First-principles data

| Compound | Space group | System | Functional | Remark | Result |
|---|---|---|---|---|---|
| ordered Ge1.5Si1.5N4 | #9 | In_Ge defect (site 1 of 3), 1/6 substitution | PBE | doubtful | net spin moment of the cell 0.500 μB; largest spin moment on one atom 0.131 μB |
| cerium palladium silicide CePd2Si2 | #139 | Al_Si defect, -1.6% (001) epitaxial strain, dopant fraction 1/10 | r²SCAN | doubtful | net spin moment of the cell 3.472 μB |